DFT results

Crystal, Symmetry, System, Functional, Remark, Result
LaCu₂Ga₃, P6/mmm, under biaxial strain of +1.6% in the (10-10) plane, r2SCAN, -, lowest zone-center optical phonon frequency (negative if imaginary) 84.85 1/cm
In₆AsSb₅, Pmm2, -, r2SCAN, -, lowest zone-center optical phonon frequency (negative if imaginary) 33.59 1/cm; average lattice thermal conductivity at 300 K 10.97 W/(m K); average lattice thermal conductivity of the isotopically pure crystal at 300 K 11.01 W/(m K)
NbAu, Cmme, -, PBEsol+DMFT, -, calculated band-gap energy 0.00 eV
In₃GaSe₃S, Cm, [001] axis strained uniaxially by +0.5%, r2SCAN+D3(BJ), -, ΔE vs. the undeformed cell 0.148 meV per atom; longitudinal stress in uniaxial tension (+) or compression (−) 0.346 GPa
InGa₃N₃As, P3m1, -, r2SCAN, -, E_form -0.21 eV/atom
GeGa₂O₄, Ama2, under biaxial strain of -2% in the (010) plane, HSE06, -, "calculated direct gap Eg,dir 4.699 eV"
Y₄Ga₃Si, Cm, -, r2SCAN, -, Ga–neighbour distance averaged over the 2 closest atoms 2.571 Å; Si–neighbour distance averaged over the 2 closest atoms 2.549 Å
SnPb₃F₄Br₄, Cm, [010] axis strained uniaxially by +0.8%, rVV10, without LO-TO splitting, ω_max(Γ) 326 1/cm
CaZn3Te4, P-4m2, -, PBEsol+U, -, "calculated direct gap Eg,dir 1.250 eV"
ZrTi₃S₈, R-3m, under 1.5 GPa pressure, PBEsol, without LO-TO splitting, ω_max(Γ) 380 1/cm
strontium zirconium oxide, R-3c, -, M05-2X, -, calculated band-gap energy 8.67 eV
MgAs₃P, Pc, -, HSE06, -, volume 22.5 Å³/atom
Sb₄SSeTe₄, Pm, -, r2SCAN+D3(BJ), doubtful, reciprocal of the direction-averaged inverse hole effective mass 0.306 m_0
HfCo₂In, Fm-3m, -, PBEsol, without LO-TO splitting, ω_max(Γ) 212 1/cm
Ru₂RhCo, P2/m, -, PBEsol, -, lowest zone-center optical phonon frequency (negative if imaginary) 98.87 1/cm; dimensionless electron–phonon coupling λel-ph 0.476; mean free path of electrons at 300 K 5.648 nm
Sc₃Zn₂Ga, P-3m1, "(0001) biaxial strain, ε∥ = +1.6%, ε⊥ = 0", PET-OMat-S (machine-learned potential), -, ΔE vs. the undeformed cell 5.745 meV per atom; direction-averaged in-plane stress σip (positive for tension) 2.934 GPa